DFT results

[r2SCAN+rVV10] Ge3AsP2 (C2/m): formation energy from the elements = -0.03 eV/atom
[r2SCAN] orthorhombic TmCrO3: volume per atom = 10.6 Å3/atom
[linear response in r2SCAN] SmThN2 (R-3m): EPC constant λ = 0.44
[r2SCAN] Ta2AsO6F (Imma): total magnetic moment per atom = 0.00 μB/atom